Computed values

## Ga6Al2NP7 [Pm], +1.6% biaxial strain in the (100) plane, other dimensions held
PBE+D3(BJ) results
calculated band gap: 0.69 eV

## PZT 50/50 [Amm2, no. 38]
revTPSS results
calculated band gap: 2.22 eV

## AlB2-type TiB2 [P6/mmm]
DFT (r2SCAN) results
calculated band gap: 0.00 eV
experiment: band gap = 0 eV (a metal, no gap)

## Ti2PdAu [Pmm2], +0.75% uniaxial strain along [001]
DFT-PBEsol results
calculated band gap: 0.00 eV

## LuAl3O6 [R3], -0.8% uniaxial strain along [1-100]
DFT (r2SCAN) results
calculated band gap: 5.69 eV

## Ta6WSi7 [C2/m]
SCAN results
calculated band gap: 0.00 eV

## B1 lithium bromide, at 15 GPa
GW (G0W0 from PBE) results
calculated band gap: 7.77 eV
experiment: LiBr (NaCl structure, Fm-3m) at ambient pressure: band gap = 7.6 eV

## β-gallium(III) selenide, -1.5% biaxial strain in the (100) plane
HSE06@PBE results
calculated band gap: 1.79 eV
experiment: unstrained Ga2Se3 (β, Cc): band gap = 1.98 eV (300 K, electrical)

## Ag₂PbGeSe₄ [Ama2, no. 40], on the lattice of Ag2PbGeS4
HSE06@PBE results
calculated band gap: 1.23 eV

## Li₂TaNbO₆ [R3̄, no. 148]
revPBE results
calculated band gap: 2.81 eV

## WMoS4, sheet, -0.75% uniaxial strain in its plane, at right angles to a shortest lattice vector
hybrid DFT (HSE06) results
calculated band gap: 2.24 eV

## KLaHf₂O₆ [Fm3̄m, no. 225], at 3 GPa
DFT-PBE results
calculated band gap: 2.68 eV